{"compound": "amorphous In-Ga-Zn-O (In:Ga:Zn = 1:4:1)", "system": "O atom (bonded to 3 Ga at 1.81 to 1.97 Å), defect-free, melt-quenched sample 8", "method": "r²SCAN", "remark": "such values missed their lab check; a learned potential made the glass", "quadrupole coupling C_Q of ¹⁷O [MHz]": 4.00, "field-gradient asymmetry η": 0.56}
{"compound": "diamond-cubic germanium", "space_group": "Fd-3m", "system": "bismuth-vacancy complex, experimental lattice parameters, q = 0, S = 1/2, approximately Cs symmetry", "method": "r2SCAN on HSE06 geometries", "remark": "probably depends on the cell's size; sensitive to the k-mesh", "net spin on all the Bi atoms [electrons]": -0.01, "net spin on all the Ge atoms [electrons]": 1.00}